{"compound": "wurtzite AlN", "system": "point defect Al_N, charge +1, spin 3/2, about C3v symmetry, nucleus: Al with 4 N at 1.87 to 1.90 Å, 4.91 Å from the atom with the most spin, mean of 6 alike", "method": "PBEsol on HSE06 geometries", "remark": "the sign means little, as η is near 1", "²⁷Al quadrupolar coupling constant [MHz]": -2.55}
{"compound": "CH2CHCHCH2/Ru(10-11) adsorption system", "method": "detailed balance with unit sticking on rev-vdW-DF2", "remark": "this method missed its lab check on binding energies", "log10 of the desorption rate constant in s⁻¹ at 200 °C": -11.4, "log10 of the desorption rate constant in s⁻¹ at 300 °C": -6.2, "log10 of the desorption rate constant in s⁻¹ at 400 °C": -2.6}
{"compound": "an adlayer of AlF on Ir(111)", "system": "1.03 nm² cell", "method": "harmonic free energies on r²SCAN+rVV10//rev-vdW-DF2", "remark": "not checked against measurements; rough, and ignores reactions", "steady coverage at thermodynamic equilibrium under 10 Pa AlF at 200 °C [per nm²]": 14.5, "steady coverage at thermodynamic equilibrium under 10 Pa AlF at 300 °C [per nm²]": 14.5, "steady coverage at thermodynamic equilibrium under 10 Pa AlF at 400 °C [per nm²]": 14.5}
{"compound": "freestanding anatase-phase (I41/amd) TiO2 nanosheet with (112) faces and 3 cation layers", "system": "bare", "method": "LDA on r²SCAN+rVV10 geometries", "remark": "not checked against measurements; these methods wrongly put other TiO2 phases below rutile", "E − E_bulk(rutile, P42/mnm) [meV per cation]": 604.1, "energy of the bulk counterpart above bulk rutile (P42/mnm) [meV per cation]": -35.8}
{"compound": "a-Ga2O3", "system": "O atom (bonded to 3 Ga; 3.29 Å from the defect) at an O vacancy holding one H (charge +1; as H on metal; the missing O was bonded to 3 Ga; nearest metals Ga at 1.8 Å, Ga at 1.9 Å, Ga at 2.4 Å, Ga at 3.3 Å and Ga at 3.6 Å)", "method": "r²SCAN", "remark": "not checked against measurements; a learned potential made the glass; without the cell's charged background, about 0.2 eV higher per unit of positive charge; with the core hole its sign may differ", "initial-state ΔBE(O 1s) vs. the O mean in the defect-free film [eV]": 0.44, "initial-state oxygen 1s core-electron binding energy minus that of the same atom without the defect [eV]": 0.20}
{"compound": "bare wurtzite ZnO(10-10)", "system": "ordered monolayer of the phosphonic acid C12H27O3P (R-PO(OH)2 → RPO3H* + H*, R = dodecyl, H* on a surface anion)", "method": "rev-vdW-DF2", "remark": "not checked against measurements; a small difference, which magnifies errors; at one density or more, a proton has passed between the heads, so the equation gives their average form; at one density or more, protons moved, so the layer isn't quite the equation's product", "grafting energy per additional molecule between grafting densities of 2.98 and 3.98 nm⁻² (negative = favourable) [eV]": -3.3}
{"compound": "aqueous oxidation of the Si-Si bond of SiH-Si under the dimer of a nine-atom cage cut from Si(100) and capped with H (a cluster model of silicon) by HO2⁻", "system": "3 further explicit waters, etchant at 1 mol/L, multistep oxidation", "method": "PBE0-D3(BJ)/SMD//B3LYP-D4", "remark": "this method missed its lab check", "Gibbs free energy barrier at 25 °C (largest rise from the reactants or any preceding minimum) [kJ/mol]": 37.5, "log10 of the Eyring rate constant per bond (s⁻¹) at 25 °C and 1 M etchant": 6.2}
{"compound": "gaseous Ta(SiCl3)Cl4", "system": "name: tetrachloro(trichlorosilyl)tantalum", "method": "PBE0-D3(BJ)//ωB97X-D3(BJ)", "remark": "not checked against measurements", "IE_v [eV]": 9.43, "adiabatic ionization energy (rearranged cation) [eV]": 8.27, "VEA [eV]": 2.25, "AEA with rearrangement upon electron attachment [eV]": 2.89, "anion VDE (rearranged anion structure) [eV]": 3.44}
{"compound": "pair of neutral B and Fe atoms in vacuum", "system": "lowest electronic state found, classical scattering by the repulsive part of the potential, by centre-of-mass energy", "method": "scalar-relativistic PBE0", "remark": "not checked against measurements", "σMT(E = 100 eV) [Å²]": 1.72, "σMT(E = 300 eV) [Å²]": 0.980, "σMT(E = 1000 eV) [Å²]": 0.430, "σMT(E = 3000 eV) [Å²]": 0.174}
{"compound": "thermal AB-cycle ALD of MoSi2 (A = Mo(PF3)6, B = Si3H8) on Si-terminated tetragonal MoSi2(112)", "system": "doses: 10 Pa for 2 s then 100 Pa for 10 s, with 5 s purges", "method": "a mean-field microkinetic model on rev-vdW-DF2 (worse than guessing on published processes)", "remark": "this model missed its lab check; saturation is unsure, as dense layers rebuild the surface; no growth of MoSi2; that may be false, as this functional puts deposition too far uphill", "net Mo atom uptake per ALD cycle at 100 °C [atoms/nm²]": 0.00, "net Si atom uptake per ALD cycle at 100 °C [atoms/nm²]": 0.00, "net Mo atom uptake per ALD cycle at 200 °C [atoms/nm²]": 0.00, "net Si atom uptake per ALD cycle at 200 °C [atoms/nm²]": 0.00, "net Mo atom uptake per ALD cycle at 300 °C [atoms/nm²]": 0.00, "net Si atom uptake per ALD cycle at 300 °C [atoms/nm²]": 0.00}
{"compound": "gas-phase reaction TaI5 + H2S → TaI4(SH) + HI", "method": "r²SCAN-D4//PBE0-D3(BJ)", "remark": "not checked against measurements; the barrier from the reactants' complex may be much higher", "enthalpy of activation, ΔH‡, at T = 298 K for a single step, with separated reactants as the zero of enthalpy [kJ/mol]": 13.0}
{"compound": "LuPt2Si (lutetium platinum silicide)", "space_group": "Pnma", "system": "r2SCAN structure, axes c < b < a", "method": "HSE06 + Boltzmann transport with a constant relaxation time", "remark": "the same calculation in r2SCAN missed its lab check on Hall coefficients for a constant mean free path", "initial slope dρ_H/dB of the ordinary Hall resistivity for B ∥ a at 295 K (negative if electron-like) [×10⁻¹⁰ m³/C]": -3.73, "295 K ordinary Hall coeff. (low field, B along b, − for electrons, + for holes) [×10⁻¹⁰ m³/C]": -2.30, "normal Hall coefficient at 295 K in a weak magnetic field parallel to c (negative for n-type conduction) [×10⁻¹⁰ m³/C]": -1.86, "295 K ordinary Hall coeff. (low field, avg. over directions, − for electrons, + for holes) [×10⁻¹⁰ m³/C]": -2.63}
{"compound": "gaseous ZnMeI", "system": "name: iodo(methyl)zinc", "method": "ωB97M-V without VV10//ωB97X-D3(BJ)", "total dipole moment [D]": 2.08}
{"compound": "a rearranged form of amorphous Al2O3 with OH, after replacing 0.9 OH per nm² by Cl", "system": "1.11 nm² cell", "method": "r²SCAN+rVV10", "remark": "one patch of a glass that a learned potential made", "mean Bader charge per added chlorine atom bonded to 1 Al [e]": -0.83, "⟨d(Cl–Al)⟩ for added Cl bonded to 1 Al [Å]": 2.170}
{"compound": "low-density amorphous InGaZnO4 (4.75 g/cm³)", "system": "O atom (bonded to 1 In and 2 Ga; 3.95 Å from the defect) at an O vacancy holding two H (charge +2; as one H on metal and a hydroxyl; the missing O was bonded to 2 In and 1 Zn; nearest metals In at 2.0 Å, Zn at 2.5 Å, Zn at 2.8 Å, Zn at 3.7 Å and Ga at 4.0 Å)", "method": "HSE06 on r²SCAN geometries", "remark": "such values missed their lab check; a learned potential made the glass; includes a lasting rearrangement of the glass", "¹⁷O quadrupole coupling constant (C_Q) [MHz]": 5.40}
{"compound": "bare Si0.5Ge0.5(100)-p(2×2) with asymmetric dimers", "system": "one impact of a neutral 25 eV Ar atom, incident along the normal, aimed at a point 0.1 Å from the highest Si atom, on a line that passes 0.10 Å from Si 0.9 Å below the top and 1.97 Å from Ge 3.1 Å below the top, slab at 0 K, at the moment of the greatest force on the projectile", "method": "PBEsol on r²SCAN geometries", "remark": "not checked against measurements; one trajectory, not a mean", "E_pot relative to the resting slab plus the isolated projectile [eV]": 11.96}